Simulation summary

formula	space group	case	theory	remark	result
Mg₂Pb₃S₃Se₂	Imm2	+2% (001) biaxial strain	r²SCAN	-	me* 0.27 m_0
MnNiGa	P6₃/mmc	-	r²SCAN	doubtful	μ_orb of the most magnetic element 0.006 Bohr magnetons
Pd₃Pt₂Ni₃	R3m	-	PBEsol+DMFT	-	maximum dynamically screened moment of a d shell in the paramagnetic state 0.605 Bohr magnetons; largest instantaneous d-shell magnetic moment 1.066 Bohr magnetons; mass enhancement m*/m 2.033
Pb₂SnZrO₆	P4/mmm	in the Pb₂SnTiO₆ lattice	rSCAN	-	theoretical smallest direct gap 2.997 eV
ScFeSb	P6₃mc	collinear AFM, moments changing sign from one (112̄0) plane to the next	SOGGA	-	N(E) within ~0.4 eV of EF 0.967 states/eV per atom; largest local magnetic moment (spin contribution) 1.620 Bohr magnetons; energy relative to the ferromagnetically initialized state -13.38 meV per Fe atom
PdO2F	C2221	-	HSE	without LO-TO splitting	maximum zone-center phonon frequency (no LO-TO splitting) 1159 cm^-1
Re₂SSeTe₂	P3m1	-	LDA	-	theoretical band gap 0.0 eV
Ti₆Si₂BC	C2/m	+1% (001) biaxial strain	MACE-MPA-0 (machine-learned potential)	-	elastic strain energy 2.277 meV/atom; mean in-plane stress (negative in compression) 2.651 GPa
TaNiCo₂	P4/mmm	-	PET-OMat-S (machine-learned potential)	-	c44 151.7 GPa; isotropic Poisson ratio (VRH) 0.278; vL (polycrystal) 5.534 km s⁻¹; polycrystalline transverse sound velocity 3.070 km s⁻¹; Debye temperature from elastic constants 443.3 K
BaZnSb₂	I4/mmm	-	MACE-MPA-0 (machine-learned potential)	-	ΔHf -0.6 eV/atom
Cu4Cd2SnSiS2Se6	Cm	+3% uniaxial strain along [001]	r²SCAN	-	elastic strain energy 4.060 meV/atom; uniaxial stress σ (positive in tension) 1.949 GPa
PtNi₂CuAl₄	P4mm	-	GGA-PBEsol	without LO-TO splitting	maximum zone-center phonon frequency (no LO-TO splitting) 377 cm^-1
Cu₂GeSeTe₂	Cmc2₁	-	LDA	-	N(E) within ~0.4 eV of EF 0.341 states/eV per atom
HgZnSn₂Sb₄	Ama2	-	r2SCANh	doubtful: it includes the strain energy of another functional's geometry	energy relative to the I4̄ ordering 26.27 meV/atom
TaW₃Cu₂	Cmmm	-	MACE-MPA-0 (machine-learned potential)	-	ΔHf 0.2 eV/atom
magnesium boron nitride (Mg₃BN₃)	P4/mmm	-1% (001) biaxial strain	HSE	-	theoretical smallest direct gap 1.665 eV; median of the energy distribution of optical transitions 9.164 eV; elastic strain energy 2.173 meV/atom; mean in-plane stress (negative in compression) -3.114 GPa